At the r2SCAN+U level, CaCoTc2O6 [R3] shows a density of 5.77 g/cm³ and an energy above competing phases of 55 meV/atom.